Computed values

* SiO2 on Si(001) (model 2), Si atom (bonded to 3 O at 1.62 to 1.64 Å and 1 Si at 2.53 Å; 1.2 Å from the defect's centre; 3.2 Å into the amorphous SiO2 from the interface) at an O vacancy (charge 0; 2.5 Å into the amorphous SiO2 from the interface) in a stack: PBEsol ΔSCF on HSE06 geometries (remark: atoms' shifts narrowly missed their lab check; one small model of the interface; the frozen core made Si's shifts 12% too large in test molecules; includes this model's interface dipole) ΔEB(Si 2p) referenced to the mean EB inside the Si without the defect 3.11 eV, Si 2p initial-state shift with respect to the average binding energy in the interior of the silicon without the defect 1.39 eV, final-state contribution to the Si 2p core-level shift relative to the mean line inside defect-free Si 1.72 eV